Simulation summary

InCuAuPd (space group No. 47); TPSS; calculated band gap 0.00 eV